According to r2SCAN+rVV10 with HSE06 band edges, F-43m GaAs(110) on Pbam Bi2Al4O9(010) has a valence band lineup (film measured from the substrate) of 2.59 eV and a conduction band lineup (film measured from the substrate) of 0.04 eV.
According to r²SCAN, the Ga2AsP (001)–Sr interface has an areal energy density of the interface of -2.67 J m-2.
According to HSE, PbTe (111) (Fm-3m)/CdTe (111)B (F-43m), fit 3 (remark: this method missed its lab check) has a valence band lineup (film measured from the substrate) of 0.15 eV and a conduction band lineup (film measured from the substrate) of -0.77 eV. As measured, the interface of PbTe with CdTe has a valence band offset of 0.135 eV (in size, (111) face, PbTe on CdTe(111)B, photoemission) and a conduction band offset of 1.145 eV (in size, (111) face, PbTe on CdTe(111)B, photoemission).
According to r2SCAN+rVV10, CaSe (100) (Fm-3m) grown on Ba5Ta4O15 (0001) (P-3m1) has an ideal work of separation of 0.47 J m-2, a shortest distance across the interface of 2.27 angstrom and an interfacial dipole energy of 1.71 eV.
According to r2SCAN+rVV10 with HSE06 band edges, Li2Se (111) (Fm-3m)/YOF (0001) (R-3m) has a valence band lineup (film measured from the substrate) of 2.85 eV and a conduction band lineup (film measured from the substrate) of -0.13 eV.
At the r2SCAN+rVV10 level, Ta2O5 (110) (C2/c) grown on BP (110) (F-43m) shows an ideal work of separation of 0.80 J m-2, a shortest distance across the interface of 1.48 angstrom and an interfacial dipole energy of -1.29 eV.
According to r2SCAN+rVV10, I4/mmm In(101) on Fm-3m Co(111) has an ideal work of separation of 2.50 J m-2, a shortest distance across the interface of 2.56 angstrom and a contact potential of -1.17 eV.
At the r2SCAN with HSE06 band edges level, the β-Ga2O3 (100)–YPd3 interface (remark: this method failed its lab check) shows an n-type barrier height of 0.17 eV and a p-type barrier height of 4.02 eV.
According to r2SCAN+rVV10 with HSE06 band edges, P-3m1 NiTe2(0001) on Pmn21 Cu2CdSiSe4(010) (remark: this method failed a lab check: a barrier's change between two metals on one substrate) has an n-type barrier height of 0.75 eV and a p-type barrier height of 0.82 eV.
At the r2SCAN+rVV10 with HSE06 band edges level, WS2 (0001) (P63/mmc)/MgF2 (101) (P42/mnm) shows a valence band lineup (film measured from the substrate) of 5.18 eV and a conduction band lineup (film measured from the substrate) of -2.95 eV.
According to r2SCAN+rVV10 with HSE06 band edges, P-3m1 NiTe2(0001) on P42/nmc Zn3P2(101) (remark: this method failed a lab check: a barrier's change between two metals on one substrate) has an n-type barrier height of 1.00 eV and a p-type barrier height of 0.17 eV.
According to r2SCAN with HSE06 band edges, the diamond (001)–ZrSi2 interface (remark: this method failed its lab check) has an n-type barrier height of 3.57 eV and a p-type barrier height of 1.72 eV.
At the a dielectric-dependent hybrid+SOC level, the interface of SrSnO3 with BaxSr1−xHfO3 (x = 0.5) on SrSnO3(001) shows a valence band lineup (first layer measured from the second layer) of -0.241 eV, a theoretical band gap of the first layer of 4.281 eV and a theoretical band gap of the second layer of 5.987 eV.
At the r2SCAN+rVV10 level, SrO (100) (Fm-3m) grown on Be2C (111) (Fm-3m) shows an ideal work of separation of 1.01 J m-2, a shortest distance across the interface of 1.63 angstrom and an interfacial dipole energy of -2.69 eV.
According to r²SCAN, Zr5Si3 on InAlP2(110) has an areal energy density of the interface of 0.02 J m-2.
According to r2SCAN+rVV10 with HSE06 band edges, F-43m CdTe(110) on I-42d AgGaSe2(101) has a valence band lineup (film measured from the substrate) of 0.37 eV and a conduction band lineup (film measured from the substrate) of 0.27 eV.
At the r2SCAN+rVV10 with HSE06 band edges level, ScAl3N4 (010) (Cm) [wurtzite (11-20)]/GeO2 (10-10) (P3121) shows a valence band lineup (film measured from the substrate) of 1.38 eV and a conduction band lineup (film measured from the substrate) of 0.99 eV.
At the r2SCAN+rVV10 level, CaZrO3 (100) (Pnma) grown on La2Si2O7 (011) (P21/c) shows an ideal work of separation of 1.23 J m-2, a shortest distance across the interface of 2.09 angstrom and an interfacial dipole energy of 2.18 eV.
At the r2SCAN+rVV10 level, BeTe (110) (F-43m) grown on CsICl2 (11-20) (R-3m) shows an ideal work of separation of 0.22 J m-2, a shortest distance across the interface of 2.06 angstrom and an interfacial dipole energy of 0.80 eV.
According to r2SCAN+rVV10, P21/m Ta2Se3(10-1) on P4mm BaTiO3(110) has a shortest distance across the interface of 2.13 angstrom and an interfacial dipole energy of 0.66 eV.
At the r2SCAN+rVV10 with HSE06 band edges level, the BN (0001) (layered boron nitride structure)/Sb (0001) interface shows an n-type barrier height of 3.39 eV.
According to r2SCAN+rVV10 with HSE06 band edges, P6/mmm YSi2(10-10) on I-42d AgInTe2(001) (remark: this method failed a lab check: a barrier's change between two metals on one substrate) has an n-type barrier height of 0.40 eV and a p-type barrier height of 0.40 eV.
At the r2SCAN+rVV10 with HSE06 band edges level, R-3c AlF3(0001) on Immm CsS(011) shows a valence band lineup (film measured from the substrate) of -9.86 eV and a conduction band lineup (film measured from the substrate) of -1.82 eV.
At the r2SCAN+rVV10 with HSE06 band edges level, InGaSb2 (112) (P-4m2) [zincblende (110)]/CuInTe2 (110) (I-42d), fit 2 (remark: not checked against measurements) shows a valence band lineup (film measured from the substrate) of 0.46 eV and a conduction band lineup (film measured from the substrate) of -0.25 eV.